With rev-vdW-DF2//r2SCAN+rVV10, we obtain for the reaction OH(surface) + HF(g) → F(surface) + H2O(g) on hydroxylated monoclinic HfO2(001), with 7.6 bridging OH per nm², after replacing 1.9 OH per nm² by F (1.05 nm² cell) (remark: not checked against measurements) a ΔE$_{r}$ averaged over coverage from 0 to this value of -0.43 eV and an average reaction energy from 0.9 per nm² to this coverage of -0.43 eV. With r2SCAN+rVV10, we obtain for the reaction H(surface) + HBr(g) → Br(surface) + H2(g) on H-passivated Si(110) (one H per top Si atom) in which 0.8 H/nm² have been swapped for Br (surface unit cell of 1.25 nm²) (remark: this method missed its lab check on metals) a ΔE$_{r}$ averaged over coverage from 0 to this value of -0.89 eV.